Calculated properties

Compound; Space group; Case; Method; Remark; Nuclear quadrupole coupling constant (NQCC) of gallium-69 [MHz]; Local spin population from Voronoi analysis [electrons]
wurtzite GaN; P63mc; Zn on Ga's site next to Zn on Ga's site, charge 0, spin 1, about Cs symmetry, nucleus: Ga with 4 N at 1.92 to 1.97 Å, 3.3 Å from the atom with the most spin; r2SCAN on HSE06 geometries; probably depends on the cell's size; -10.4; 0.001